## HfTi2SiO8 (P2), neutral Ti vacancy (site 1 of 2), 24-atom cell
DFT (PBEsol) results
net magnetic moment of the simulation cell (spin only): 4 Bohr magnetons
maximum spin magnetic moment on a single atom: 0.512 Bohr magnetons

## Li8TeSe3O16 (P2), neutral Li vacancy (site 5 of 5), 28-atom cell
RS-DDH results
net magnetic moment of the simulation cell (spin only): 1 Bohr magnetons

## O4 Sn1 Sr2 (P42/ncm, No. 138), germanium-on-oxygen substitution (Ge_O) (site 1 of 3), 1 out of 16
r2SCAN meta-GGA results
remark: doubtful: the moment doesn't fit the electron count, so bands are partly filled on this k-mesh
net magnetic moment of the simulation cell (spin only): 1.125 Bohr magnetons
maximum spin magnetic moment on a single atom: 0.428 Bohr magnetons

## Cr1 F6 Ga1 In1 (C2, No. 5), neutral fluorine vacancy (V_F) (site 3 of 3), supercell of 27 atoms
r2SCAN+rVV10 results
net magnetic moment of the simulation cell (spin only): 11 Bohr magnetons
maximum spin magnetic moment on a single atom: 3.318 Bohr magnetons

## Ag1 Ge1 P3 Si1 (Cm, No. 8), iron-on-germanium substitution (Fe_Ge), 25% Fe-doped
MS0 results
remark: doubtful
net magnetic moment of the simulation cell (spin only): 0.804 Bohr magnetons
maximum spin magnetic moment on a single atom: 0.973 Bohr magnetons

## 3R-CuInO2, niobium-on-indium substitution (Nb_In), 1 out of 7
HLE17 results
remark: doubtful: the moment doesn't fit the electron count, so bands are partly filled on this k-mesh
net magnetic moment of the simulation cell (spin only): 1.03 Bohr magnetons
maximum spin magnetic moment on a single atom: 0.903 Bohr magnetons

## monoclinic La2MnNiO6, neutral oxygen interstitial (O_i), supercell of 40 atoms
r2SCAN+rVV10 results
net magnetic moment of the simulation cell (spin only): 20 Bohr magnetons
maximum spin magnetic moment on a single atom: 2.753 Bohr magnetons

## F6 Mo1 V1 (R-3, No. 148), neutral molybdenum vacancy (Vac_Mo), supercell of 32 atoms
PBEsol+U results
net magnetic moment of the simulation cell (spin only): 14 Bohr magnetons
maximum spin magnetic moment on a single atom: 2.264 Bohr magnetons

## Cd4 Hg1 S6 Zn1 (P3m1, No. 156), neutral cadmium vacancy (V_Cd) (site 4 of 4), supercell of 36 atoms
DFT (PBEsol) results
remark: doubtful: the moment doesn't fit the electron count, so bands are partly filled on this k-mesh
net magnetic moment of the simulation cell (spin only): 0.837 Bohr magnetons
maximum spin magnetic moment on a single atom: 0.102 Bohr magnetons

## Au1 O2 Y1 (R-3m, No. 166), neutral gold vacancy (V_Au), supercell of 28 atoms
r2SCAN+rVV10 results
net magnetic moment of the simulation cell (spin only): 1 Bohr magnetons
maximum spin magnetic moment on a single atom: 0.080 Bohr magnetons

## defect chalcopyrite MnGa2Se4, aluminum-on-manganese substitution (Al_Mn), 1 out of 5
r2SCAN+rVV10 results
net magnetic moment of the simulation cell (spin only): 19.07 Bohr magnetons
maximum spin magnetic moment on a single atom: 4.301 Bohr magnetons

## O2 Si1 (C2/c, No. 15), bromine-on-oxygen substitution (Br_O) (site 1 of 3), 4.17% Br-doped
DFT (PBEsol) results
net magnetic moment of the simulation cell (spin only): 1 Bohr magnetons
maximum spin magnetic moment on a single atom: 0.131 Bohr magnetons

## Rb2AgCrCl6 (R-3), Br substituting for Cl, 1 in 18
r2SCAN+rVV10 results
net magnetic moment of the simulation cell (spin only): 9 Bohr magnetons
maximum spin magnetic moment on a single atom: 2.858 Bohr magnetons

## Ba1 Cr2 O8 Tl2 (R-3m, No. 166), neutral thallium vacancy (V_Tl), supercell of 26 atoms
r2SCAN meta-GGA results
remark: doubtful
net magnetic moment of the simulation cell (spin only): 0.125 Bohr magnetons
maximum spin magnetic moment on a single atom: 0.036 Bohr magnetons

## CuGaCr4S8 (F-43m), neutral Cu interstitial, 28-atom cell
SOGGA11 results
remark: not the ground state
net magnetic moment of the simulation cell (spin only): 23.09 Bohr magnetons
maximum spin magnetic moment on a single atom: 2.730 Bohr magnetons

## Al1 As4 Ga3 (P3m1, No. 156), neutral gallium vacancy (V_Ga) (site 1 of 6), supercell of 48 atoms
r2SCAN meta-GGA results
remark: doubtful: the moment doesn't fit the electron count, so bands are partly filled on this k-mesh
net magnetic moment of the simulation cell (spin only): 2.027 Bohr magnetons
maximum spin magnetic moment on a single atom: 0.326 Bohr magnetons

## Mg3Zn3S4Se2 (Cm), Sb substituting for Se (next to 2 Mg and 2 Zn), 1 in 6
r2SCAN+D3(BJ) results
net magnetic moment of the simulation cell (spin only): 1 Bohr magnetons
maximum spin magnetic moment on a single atom: 0.314 Bohr magnetons

## Ni2 Si3 V1 (P-4m2, No. 115), bismuth-on-silicon substitution (Bi_Si) (site 1 of 3), 8.33% Bi-doped
DFT-LDA results
remark: doubtful
net magnetic moment of the simulation cell (spin only): 0.002 Bohr magnetons
maximum spin magnetic moment on a single atom: 0.000 Bohr magnetons

## Ba2 O4 Ti1 (P21/c, No. 14), bromine-on-oxygen substitution (Br_O) (site 1 of 4), 1 out of 16
DFT (PBEsol) results
net magnetic moment of the simulation cell (spin only): 1 Bohr magnetons
maximum spin magnetic moment on a single atom: 0.347 Bohr magnetons

## 2H-SnS2 (P-3m1), Li substituting for Sn, 16.7% Li
PBEsol+SOC results
remark: doubtful: the moment doesn't fit the electron count, so bands are partly filled on this k-mesh
net magnetic moment of the simulation cell (spin only): 2.656 Bohr magnetons
maximum spin magnetic moment on a single atom: 0.260 Bohr magnetons
largest orbital moment magnitude on any atom: 0.007 Bohr magnetons

## Mg6 Ni1 O8 (Fm-3m, No. 225), neutral nickel antisite on the magnesium site (Ni_Mg), supercell of 30 atoms
r2SCAN meta-GGA results
net magnetic moment of the simulation cell (spin only): 2 Bohr magnetons
maximum spin magnetic moment on a single atom: 1.671 Bohr magnetons

## Mn1 O8 Rh2 Te1 (P2/m, No. 10), neutral oxygen vacancy (V_O) (next to 1 Mn, 1 Rh and 1 Te), supercell of 24 atoms
HSE12s results
net magnetic moment of the simulation cell (spin only): 6 Bohr magnetons
maximum spin magnetic moment on a single atom: 3.498 Bohr magnetons

## Mn1 O8 Pt3, neutral platinum vacancy (V_Pt) in a sheet, supercell of 36 atoms
r2SCAN+rVV10 results
remark: not the ground state
net magnetic moment of the simulation cell (spin only): 6.964 Bohr magnetons
maximum spin magnetic moment on a single atom: 2.763 Bohr magnetons

## tetragonal LaVO4 (I41/amd), K substituting for La, 1 in 6
r2SCAN meta-GGA results
remark: doubtful
net magnetic moment of the simulation cell (spin only): 1.999 Bohr magnetons
maximum spin magnetic moment on a single atom: 0.247 Bohr magnetons